Task: estimate the the study of adsorption in BEEF-vdW (on RPBE's structures) result for the (111) surface of Cu3As [Pm-3m, #221].
Answer: spread of the adsorption energy of S over BEEF-vdW's ensemble 0.16 eV

Task: estimate the the study of adsorption in BEEF-vdW (on RPBE's structures) result for the (110) surface of Co9Si4 [I4/mcm, #140] (slab: large).
Answer: spread of the adsorption energy of S over BEEF-vdW's ensemble 0.18 eV

Q: What does the study of adsorption in BEEF-vdW (on RPBE's structures) give for the (001) surface of Cu3Al [Pmmn, #59]?
A: The spread of the adsorption energy of S over BEEF-vdW's ensemble is 0.19 eV.

Task: estimate the the study of adsorption in BEEF-vdW (on RPBE's structures) result for the (001) surface of epsilon-Cu3Sn [Pmmn, #59].
Answer: spread of the adsorption energy of S over BEEF-vdW's ensemble 0.17 eV